DFT results

HSE06 run on hexagonal rubidium nickel bromide RbNiBr3 (space group P63/mmc) (remark: not the ground state) finished: formation energy from the elements = -1.40 eV/atom
MACE-MPA-0 (machine-learned potential) run on rhombohedral intermetallic ScNi3PtAu (space group R3m) finished: formation energy from the elements = -0.48 eV/atom
MS-B86bl run on CaAg2Ga (space group Pnma) (remark: doubtful: it includes the strain energy of another functional's geometry) finished: formation energy from the elements = -0.35 eV/atom
PET-OMat-S (machine-learned potential) run on tetragonal intermetallic Ta3W4Cr (space group P4/mmm) finished: formation energy from the elements = -0.03 eV/atom
r²SCAN+rVV10 run on hexagonal intermetallic FePt2 (space group P-62m) (remark: doubtful: it includes the strain energy of another functional's geometry) finished: formation energy from the elements = -0.27 eV/atom
r2SCAN run on monoclinic zirconium cobalt germanide Zr2CoGe2 (space group C2/m) finished: formation energy from the elements = -0.75 eV/atom
PBEsol run on InGa3P4 (space group Pm-3m) finished: formation energy from the elements = -0.02 eV/atom
MACE-MPA-0 (machine-learned potential) run on monoclinic TiO finished: formation energy from the elements = -2.58 eV/atom; vs measured: formation enthalpy -542.7 kJ/mol (monoclinic, 298 K)
SCAN run on scheelite-type RbO4I (remark: doubtful: it includes the strain energy of another functional's geometry) finished: formation energy from the elements = -0.87 eV/atom
HSE06 run on Sr3Mg2Al4 (space group C2/m) (remark: doubtful: it includes the strain energy of another functional's geometry) finished: formation energy from the elements = -0.15 eV/atom
optPBE-vdW run on tetragonal intermetallic Ta2Ni3 (space group P4/nmm) (remark: doubtful: it includes the strain energy of another functional's geometry) finished: formation energy from the elements = -0.30 eV/atom
r2SCAN run on Ni3AuSn6 (space group R-3m) finished: formation energy from the elements = -0.16 eV/atom
PET-OMAD-S (machine-learned potential) run on monoclinic intermetallic Ba4Ca4ZnCd3 (space group Cm) finished: formation energy from the elements = -0.17 eV/atom
r²SCAN+D4 run on monoclinic Ba2SiO4 (space group P21/m) finished: formation energy from the elements = -3.23 eV/atom; vs measured: Ba2SiO4 (Pnma): formation enthalpy -2287.8 kJ/mol (298 K)
r2SCAN run on monoclinic CsAgTeS3 (space group P21/c) (remark: doubtful: it includes the strain energy of another functional's geometry) finished: formation energy from the elements = -0.53 eV/atom
PBEsol run on monoclinic Mg4Zn2Cd2TeSSe6 (space group Cm) finished: formation energy from the elements = -0.87 eV/atom
TM run on tetragonal intermetallic La4RhPd (space group P4/mcc) (remark: doubtful: it includes the strain energy of another functional's geometry) finished: formation energy from the elements = -0.41 eV/atom
revTPSS run on AgHg2BSe4 (space group I-4) (remark: doubtful: it includes the strain energy of another functional's geometry) finished: formation energy from the elements = -0.06 eV/atom
r²SCAN+SOC run on orthorhombic ordered Ba1.5Sr1.5Mg (space group Immm) (remark: doubtful: it includes the strain energy of another functional's geometry) finished: formation energy from the elements = -0.02 eV/atom
PBEsol run on Au2LiPO4 (space group I-4) finished: formation energy from the elements = -1.21 eV/atom
BEEF-vdW run on orthorhombic titanium vanadium oxide TiVO4 (space group P212121) (remark: doubtful: it includes the strain energy of another functional's geometry) finished: formation energy from the elements = -2.69 eV/atom
PET-OMat-S (machine-learned potential) run on WSb2S (space group C2/m) finished: formation energy from the elements = -0.22 eV/atom
rSCAN run on monoclinic K2OsO2F4 (space group C2/m) (remark: doubtful: it includes the strain energy of another functional's geometry) finished: formation energy from the elements = -2.21 eV/atom
HSE06 run on ZnAuAg3 (space group Cm) (remark: doubtful: it includes the strain energy of another functional's geometry) finished: formation energy from the elements = -0.07 eV/atom
PBEsol+D3(BJ) run on trigonal CdZn2S2Te (space group P3m1) (remark: doubtful: it includes the strain energy of another functional's geometry) finished: formation energy from the elements = -0.55 eV/atom
PET-OMat-S (machine-learned potential) run on Pr2Pt2In (space group P4/mbm) finished: formation energy from the elements = -1.00 eV/atom
WC run on hexagonal intermetallic LiY3 (space group P63/mmc) (remark: doubtful: it includes the strain energy of another functional's geometry) finished: formation energy from the elements = 0.19 eV/atom
vdW-DF2 run on tetragonal intermetallic TiRhPtZn (space group I-4m2) (remark: doubtful: it includes the strain energy of another functional's geometry) finished: formation energy from the elements = -0.66 eV/atom
PET-MAD-S 1.6 (machine-learned potential) run on orthorhombic intermetallic Au3CuGa2 (space group Pmmn) finished: formation energy from the elements = -0.12 eV/atom
r2SCAN run on rhombohedral intermetallic Au6AgSn8 (space group R-3) finished: formation energy from the elements = -0.03 eV/atom
HSE06 run on tetragonal ordered Hf0.8Ti0.2Zn (space group P4/mmm) finished: formation energy from the elements = -0.18 eV/atom
SevenNet-0 (machine-learned potential) run on monoclinic cesium sodium cadmium oxide CsNaCdO2 (space group C2/c) finished: formation energy from the elements = -1.18 eV/atom